{"compound": "gas-phase dissociative ionization e⁻ + SnMe3Br → SnMe2Br⁺ + CH3 + 2 e⁻", "method": "r²SCAN-D4//ωB97X-D3(BJ)", "remark": "not checked against measurements", "thermodynamic energy threshold E_thr at 0 K [eV]": 9.60}
{"compound": "EI fragmentation HfO(OH) + e⁻ → [OH]⁺ + HfO + 2e⁻ (gas phase)", "method": "PBE0-D3(BJ)//ωB97X-D3(BJ)", "remark": "not checked against measurements", "thermodynamic energy threshold E_thr at 0 K [eV]": 17.75}
{"compound": "F-loss channel forming ClO⁻ in DEA to gaseous ClOF", "method": "PBE0-D3(BJ)//ωB97X-D3(BJ)", "remark": "not checked against measurements", "thermodynamic energy threshold E_thr at 0 K [eV]": -0.56}
{"compound": "the gas-phase ion-pair formation e⁻ + FeOCl2 → FeOCl⁺ + Cl⁻ + e⁻", "method": "B2GP-PLYP-D3(BJ)//ωB97X-D3(BJ)", "remark": "not checked against measurements; spin-contaminated", "thermodynamic energy threshold E_thr at 0 K [eV]": 9.05}